{"formula": "wurtzite-kesterite copper zinc silicon sulfide", "xc": "HSE06 hybrid DFT", "calculated smallest direct band-gap energy Eg,dir [eV]": 3.10, "expt.": "Cu2ZnSiS4 (wurtz-stannite, Pmn21): smallest direct gap = 3.32 eV (300 K)"}
{"formula": "Lu6In5AlO18", "sg": "Cm", "xc": "r2SCANh", "net magnetization [μB per atom]": 0.00}
{"formula": "Nb8Rh", "sg": "R-3", "case": "(5-4-13) slab", "xc": "r2SCAN meta-GGA", "work function [eV]": 3.81}
{"formula": "LiLaAl", "sg": "Pnma", "xc": "r2SCAN meta-GGA", "net magnetization [μB per atom]": 0.00}
{"formula": "tetradymite Bi2Te2S", "xc": "r2SCAN+rVV10", "bulk modulus B0 [GPa]": 30}
{"formula": "LiZr31Ga16", "sg": "Fmm2", "xc": "r2SCAN meta-GGA", "mean atomic volume [Å^3/atom]": 20.3}
{"formula": "MgAuSb", "sg": "F-43m", "xc": "r2SCAN meta-GGA", "D_calc [g/cm^3]": 8.38, "energy relative to competing phases [meV atom⁻¹]": -75, "cohesive energy of the solid [eV/atom]": 3.04, "D(EF) [per eV per atom]": 0.13}
{"formula": "SrCaGe", "sg": "P4/nmm", "case": "(101) slab", "xc": "r2SCAN meta-GGA", "IP [eV]": 2.64}
{"formula": "CuGa3As2Se2", "sg": "P-4m2", "xc": "r2SCAN+rVV10", "elongation of the equilibrium crystal shape": 1, "flatness of the crystal's equilibrium form": 1.68, "Wulff area ratio A_{hkl}/A_total for the dominant form [%]": 49, "⟨γ⟩_Wulff [J/m2]": 0.70, "formation energy of a 5 nm nanoparticle [eV/atom]": -0.364, "sphericity of the Wulff shape": 0.90}
{"formula": "Mo3Al2Si4", "sg": "C2", "xc": "r2SCAN meta-GGA", "mean formation energy of a set of vacancies [eV]": 2.62}
{"formula": "La(CN2)Cl", "sg": "P2_1/m", "xc": "r2SCAN+rVV10", "ΔHf [eV/atom]": -1.53}
{"formula": "CaTi(SO4)3", "sg": "R3c", "case": "v_O (q = 0)", "xc": "r2SCAN meta-GGA", "change in total cell magnetization due to one vacancy [μB]": 0.00}
{"formula": "BaNi4O8", "sg": "R-3m", "xc": "r2SCAN+U+rVV10", "site magnetic moment (max.) [μB]": 1.67, "volume magnetization μ0M [T]": 0.00, "energy of the lowest non-ferromagnetic order relative to the ferromagnetic state [meV per magnetic atom]": -2}
{"formula": "Na2MgSiO4", "sg": "Pc", "xc": "a calculation of effective masses (r2SCAN on HSE06's structure, without spin-orbit coupling)", "energy separation between the highest and second-highest valence bands at the VBM k-point [eV]": 0.07}
{"formula": "VSi", "sg": "Fm-3m", "case": "spin polarization neglected", "xc": "r2SCAN meta-GGA", "ΔHf [eV/atom]": 0.03}
{"formula": "CoCd4Zn3Sn8Sb16", "sg": "I-4", "xc": "r2SCAN+rVV10", "remark": "the magnetic order is undecided", "site magnetic moment (max.) [μB]": 2.09, "volume magnetization μ0M [T]": 0.03, "absolute spin polarisation at the Fermi level [%]": 14}
{"formula": "In2GeSe", "sg": "I-42d", "case": "face: (0 0 1)", "xc": "r2SCAN+rVV10", "surface energy of the most stable (001) termination [J/m2]": 0.64}
{"formula": "Ag2Au5", "sg": "C2/c", "xc": "r2SCAN meta-GGA", "bulk modulus B0 [GPa]": 137}
{"formula": "BiCd3O6", "sg": "R-3", "xc": "r2SCAN meta-GGA", "mean atomic volume [Å^3/atom]": 14.3}
{"formula": "Y6Ir5", "sg": "Immm", "case": "(001) surface", "xc": "r2SCAN meta-GGA", "work function [eV]": 2.88}
{"formula": "RuNbO4", "sg": "C2/m", "case": "spin polarization neglected", "xc": "r2SCAN meta-GGA", "mean atomic volume [Å^3/atom]": 11.1}
{"formula": "Y3Ni2Ga9", "sg": "Immm", "case": "(123) slab", "xc": "r2SCAN meta-GGA", "remark": "on (123), next to Ga and Y", "dissociative adsorption barrier of gas-phase H2 (r2SCAN) [eV]": 0.06}
{"formula": "Cd3Se2S", "sg": "Cc", "case": "interstitial C", "xc": "r2SCAN+rVV10", "binding energy of a single interstitial C atom [eV]": -4.89, "excess volume of the cell with one added C atom over the pristine cell [Å³]": 16.7, "M_tot(host cell + one C atom) − M_tot(host cell) [μB]": 2}
{"formula": "YAlC", "sg": "Cmcm", "xc": "vdW-DF3-opt2", "mean atomic volume [Å^3/atom]": 17.6}